First-principles data

Nb5Pt in C2/m by PET-OMat-S (machine-learned potential) -> arithmetic mean of the Voigt and Reuss shear moduli 55.62 GPa, Young's modulus (Voigt–Reuss–Hill average) 151.8 GPa, ν_VRH 0.365, aggregate compressional wave velocity VP 5.047 km s⁻¹, isotropic aggregate VS 2.330 km s⁻¹, elastic-constant Debye temperature TD 299.2 K
Zr2VCo2Cu in P1, triclinic by PET-OMat-S (machine-learned potential) -> isotropic aggregate VS 2.825 km s⁻¹, elastic-constant Debye temperature TD 384.1 K
W2Sn3SSe9 in P3m1, trigonal by MGGAC -> theoretical bandgap 0.0 eV
Ge2Bi2S2Te3 in R3m, rhombohedral by DFT (LDA) (remark: doubtful: it includes the strain energy of another functional's geometry) -> formation energy -0.2 eV/atom